{"compound": "W4S4Te3Se", "space_group": "Cm", "system": "ε_[010] = -1.6%, uniaxial", "method": "PET-MAD-S 1.6+D3(BJ) (machine-learned potential)", "volume [Å³ per atom]": 20.7}
{"compound": "ZrNb3WN5", "space_group": "Imm2", "method": "PBEsol", "energy of formation [eV per atom]": -1.14}
{"compound": "Ca2Pt2Al", "space_group": "Immm", "method": "PET-OMat-S (machine-learned potential)", "shear modulus (Hill average) [GPa]": 32.62, "Young's modulus (Hill average) [GPa]": 85.88, "Poisson's ratio (Hill average)": 0.317, "longitudinal speed of sound in a polycrystal [km/s]": 3.994, "transverse speed of sound in a polycrystal [km/s]": 2.070, "elastic Debye temperature [K]": 247.3}
{"compound": "MnBeZn2S4", "space_group": "I-42m", "method": "PET-OMat-S (machine-learned potential)", "bulk modulus [GPa]": 71}
{"compound": "CeCo2Al3", "space_group": "P6/mmm", "method": "PBEsol", "remark": "without LO-TO splitting", "top optical phonon [cm⁻¹]": 495}
{"compound": "K2TeCl4I2", "space_group": "I4/m", "method": "PBEsol", "elastic Debye temperature [K]": 119.5}
{"compound": "Ca2Al2Te5", "space_group": "P-3m1", "method": "r2SCAN", "remark": "doubtful: it includes the strain energy of another functional's geometry", "energy of formation [eV per atom]": -1.10}
{"compound": "Cu2AlGaO4", "space_group": "P-6m2", "method": "HSE06", "energy of formation [eV per atom]": -1.80}
{"compound": "W (tungsten)", "system": "ε_[110] = -1%, uniaxial", "method": "EAM (force field)", "energy relative to the unstrained cell [meV/atom]": 2.007, "uniaxial stress, positive in tension [GPa]": -4.158}
{"compound": "LuSc3C3", "space_group": "Cc", "method": "r2SCAN", "energy of formation [eV per atom]": -0.67}
{"compound": "HfCrRuAl", "space_group": "F-43m", "system": "+0.8% (111) biaxial strain", "method": "HSE06", "calculated band gap [eV]": 0.46}
{"compound": "TaNbMn2Ni4", "space_group": "P4/mmm", "system": "ε_[001] = -0.5%, uniaxial", "method": "r2SCAN", "lattice constant a [Å]": 3.693, "lattice constant c [Å]": 7.459, "density [g/cm³]": 10.10, "mean distance to the nearest neighbour [Å]": 2.611, "shortest distance from Ni to its first shell of neighbours [Å]": 2.611, "longest distance from Ni to its first shell of neighbours [Å]": 2.633}
{"compound": "Na2LiCu3Ge6", "space_group": "R32", "method": "PET-OMat-S (machine-learned potential)", "remark": "without LO-TO splitting", "top optical phonon [cm⁻¹]": 234}
{"compound": "Ti2Cr2C3", "space_group": "R-3m", "method": "HSE06", "calculated band gap [eV]": 0.00}
{"compound": "MnNi6Zn", "space_group": "P4/mmm", "method": "r2SCAN", "density [g/cm³]": 8.843, "mean distance to the nearest neighbour [Å]": 2.499, "lattice constant a [Å]": 3.546, "lattice constant c [Å]": 7.057, "mean distance from the Zn site to its 12 nearest neighbours [Å]": 2.501}
{"compound": "pyrite-type zinc peroxide", "system": "ε_[110] = +1%, uniaxial", "method": "PBEsol", "calculated smallest direct gap [eV]": 2.347}